Simulation summary

hexagonal Mo5Ge3 [P6_3/mcm], on the r2SCAN structure by RPA -> binding energy per atom relative to free atoms 5.47 eV per atom
calcite-type CdCO3, on the r2SCAN structure by diffusion Monte Carlo -> binding energy per atom relative to free atoms 4.87 eV per atom
orthorhombic YGa [Cmcm] by r2SCAN+rVV10 -> binding energy per atom relative to free atoms 4.46 eV per atom
MoI2 [Cmce] by r2SCAN+rVV10 -> binding energy per atom relative to free atoms 3.41 eV per atom
1T-ZrS2 [P-3m1] by r2SCAN -> binding energy per atom relative to free atoms 5.64 eV per atom; vs measured: cohesive energy = 5.98 eV per atom (heats of formation)
CsCl-type TiFe, on the r2SCAN structure by RPA -> binding energy per atom relative to free atoms 4.76 eV per atom
cubic Ru2TiSi [Fm-3m] by r2SCAN -> binding energy per atom relative to free atoms 6.45 eV per atom
orthorhombic CsCuZrS3 [Cmcm] by r2SCAN+rVV10 -> binding energy per atom relative to free atoms 4.88 eV per atom
scheelite LiYF4 by r2SCAN -> binding energy per atom relative to free atoms 5.58 eV per atom
C15 CsBi2 by r2SCAN -> binding energy per atom relative to free atoms 2.15 eV per atom
ZnSnSb2 [I-42d] by r2SCAN -> binding energy per atom relative to free atoms 2.57 eV per atom
laurite (RuS2) by r2SCAN+rVV10 -> binding energy per atom relative to free atoms 5.02 eV per atom; vs measured: cohesive energy = 4.88 eV per atom